Computed values

LiBi2AuSe4 (space group C2/c) was studied in r2SCAN with spin-orbit coupling, where its spin splitting at the top of the valence band with the r2SCAN meta-GGA equals 0.000 meV, its Rashba parameter at the VBM (r2SCAN) equals 0.00 eV Å, its r2SCAN spin splitting at the conduction band minimum equals 0.000 meV, its r2SCAN Rashba coefficient αR at the CBM equals 0.00 eV Å and its valence-band-edge valley splitting calculated with r²SCAN equals 0.000 meV. CILa (space group C2/m) was studied in HSE06+D3, where its cell volume per atom equals 26.8 Å^3/atom. NbO6RbTe (space group Imma) was studied in an optimally tuned hybrid (PBE-based), where its optimally tuned αSR equals 20.9 % and its spatial spread of the Wannier orbital on which the hybrid functional is tuned equals 1.31 Å². CdI4Li2 (space group I-42m) was studied in HSEsol, where its formation enthalpy equals -1.07 eV per atom.